First-principles data

1. La4P3S (Cmmm): r²SCAN+rVV10 shear modulus μ 48 GPa, Young's modulus of elasticity 121 GPa
2. Y2ZrO5 (Pnma): r2SCAN shear modulus μ 104 GPa, Young's modulus of elasticity 263 GPa
3. Ag₂Sr (#74): PBEsol shear modulus μ 20 GPa, Young's modulus of elasticity 53 GPa
4. Cd₂TeO₅ (#15): r2SCAN shear modulus μ 37 GPa, Young's modulus of elasticity 100 GPa